h-BN [P63/mmc], Be on B's site next to a vacancy of N, at the measured lattice, charge +1, spin 1/2, about Cs symmetry, nucleus: B with 3 N at 1.40 to 1.48 Å, 2.57 Å from the atom with the most spin, mean of 2 alike
functional: HSE
remark: this charge is never the stable one; in a test radical the isotropic part was over 25% off the all-electron value
a_iso(¹¹B): 7.35 MHz
¹¹B anisotropic hyperfine constant b (A∥ = a + 2b): 1.00 MHz